DFT results

Crystal & Space group & Functional & Volume [Å³/atom] \\
\hline
Hf4Co2NiPt & #6 & MACE-MPA-0 (machine-learned potential) & 16.8 \\